{"compound": "CsPd2AlGe", "space_group": "#129", "method": "GGA-PBEsol", "volumetric mass density [g/cm³]": 5.63, "decomposition energy (negative if stable) [meV/atom]": 66, "DOS(E_F) [per eV per atom]": 0.65}
{"compound": "GdAg14Cd6GaSn6Te14Se14", "space_group": "#1", "method": "r²SCAN+rVV10", "volumetric mass density [g/cm³]": 5.95, "decomposition energy (negative if stable) [meV/atom]": 76, "crystal binding energy relative to isolated atoms [eV atom⁻¹]": 3.08}